First-principles data

MnNi5Se8 [I-4m2], Cu substituting for Ni (6-fold site), 1 in 10 by BEEF-vdW → mean density of states in a window of roughly ±0.4 eV centred on EF 0.628 states/eV per atom, spin polarisation of the electronic states near the Fermi level -11.05 %, total magnetization of the cell 1.649 μ_B, largest local magnetic moment (spin contribution) 2.082 μ_B
Cs2RhF4Cl2 [I4/mmm] by GGA-PBEsol → bulk modulus B 11 GPa
Cd2SnGeAs4 [I-4], neutral Cd vacancy (site 2 of 2), 32-atom cell, from the pure elements by BEEF-vdW (remark: doubtful) → ΔEf 1.90 eV
MgSc4PdCu2 [R-3m], Ni substituting for Pd, 1 in 4 by r2SCAN meta-GGA → unit cell dimension a 4.694 Å, length of lattice vector c 23.14 Å, ⟨dNN⟩ (dopant site, 8-fold coordination) 2.744 Å, per-atom volume change ΔV/V0 -0.896 %
scheelite-type CaMoO4 [I41/a], Ta substituting for Mo, 1 in 8 by DFT-LDA → total magnetization of the cell 0.939 μ_B, largest local magnetic moment (spin contribution) 0.104 μ_B
CdMg2Se5Zn2(100) surface [#119], thickness t = 4.1 Å by r2SCAN meta-GGA → conduction band minimum below the vacuum level 3.30 eV
Ga2In2Se3Te, neutral V_Se defect (site 2 of 3) in a sheet, 32-atom simulation cell by HSE06 hybrid DFT (remark: doubtful) → conduction band minimum below the vacuum level 4.35 eV
AuPdZr2 [#123], Cu_Au defect, site fraction 1/8 by r2SCAN meta-GGA → energy of substitution 0.97 eV
S3SeW2 [#156], Cl_Se defect, site fraction 1/4 by r2SCAN meta-GGA (remark: doubtful: it includes the strain energy of another functional's geometry) → energy of substitution 1.01 eV
In2O8SnTe [#65], Bi_Sn defect, site fraction 1/4 by r2SCAN meta-GGA → calculated widest DOS gap near the Fermi level EF 0.886 eV, calculated HOMO-LUMO gap 0.000 eV
As3GaIn3P(11-20) surface [#156], thickness t = 6.3 Å by HSE06 hybrid DFT → conduction band minimum below the vacuum level 4.05 eV
AlAs3Ga2In3N3 [#8] by PET-OMAD-S (machine-learned potential) → GH 35.30 GPa, Hill-averaged Young's modulus 93.41 GPa, Γ-point frequency of the computational cell's topmost phonon branch 560.3 cm⁻¹, ΔE_mix vs. P31m Ga5AlN3As3 and P31m In5AlN3As3 -78.11 meV/atom, Poisson's ratio (Voigt–Reuss–Hill average) 0.323, Vickers hardness (empirical model) 5.330 GPa
CuMoTi6(100) surface [#139], thickness t = 8.6 Å by r2SCAN meta-GGA → mean density of states in a window of roughly ±0.2 eV centred on EF 0.871 states/eV per atom
AgCd2AlO4 [I-42m], (100) surface, 12.6 Å film by HSE12s → calculated band gap 1.66 eV
Ca2Al2O5 [Fmmm], Zn substituting for Al (4-fold site), 1 in 8 by PET-OMat-S (machine-learned potential) → energy of substitution 4.63 eV
MnO14Sn2Sr6Ti [#38] by GGA-PBEsol → formation energy from the elements -2.60 eV atom⁻¹